Formula, Space group, Functional, Cell volume per atom [Å³ per atom]
LiPd₅Zn₄, #123, r²SCAN, 13.7